WS₂ (P3̄m1, No. 164) by r2SCAN (remark: doubtful: it includes the strain energy of another functional's geometry) -> energy relative to the 2H phase 326.1 meV per atom
ReTe₂ (P3̄m1, No. 164) by LDA (remark: doubtful: it includes the strain energy of another functional's geometry) -> energy relative to the 2H phase 124.4 meV per atom